Simulation summary

- PbGeTeS (Pmn21, no. 31): DFT (PBE) calculated bandgap energy 0.36 eV
- Mg3O(CN2)2 (P-3m1): HSE06 hybrid DFT calculated minimum direct band gap 5.52 eV
- Cs2CaHgBr6 (Fm-3m, no. 225): r2SCAN+rVV10 magnetic moment per atom 0.00 μB per atom
- rubidium lead trichloride (P4/mbm, no. 127): HSE06 hybrid DFT calculated minimum direct band gap 3.04 eV
- CoRuP (Pnma, no. 62): r2SCAN meta-GGA E_compound − E_competing phases -22 meV atom⁻¹, density of states at the Fermi level 0.51 per eV per atom
- UHf2N4 (Cmcm, no. 63): r2SCAN meta-GGA largest site-resolved magnetic moment 1.36 Bohr magnetons, magnetization 0.00 T, ferromagnetic stabilization energy relative to the lowest competing magnetic order -28 meV per magnetic atom
- chromium(III) arsenite (Pnma, no. 62): r2SCAN+U (remark: the magnetic order is undecided) magnetic moment per atom 0.60 μB per atom
- Ba2Au2O5 (P42/m): DFT (PBE) crystal density 7.73 g cm⁻³, cohesion energy 4.20 eV/atom